Computed values

Y4SnSbS2 [P2/m] was studied in AM05, where its N(E) within ~0.2 eV of E_F equals 0.344 states/eV per atom.
Zn3CdS2Se2 [R-3m] was studied in GGA-PBEsol, where its N(E) within ~0.2 eV of E_F equals 0.246 states/eV per atom.
Within DFT-LDA, Zr2IrRu3 [R-3m] (+1.5% biaxial strain in the (0001) plane, other dimensions held) (remark: doubtful: the average over energy may be far from the value at the Fermi level itself, and can even change the other way) is found to have a N(E) within ~0.2 eV of E_F of 1.183 states/eV per atom.
Ag2Te2Se [C2/m] was studied in HSE, where its N(E) within ~0.2 eV of E_F equals 0.377 states/eV per atom.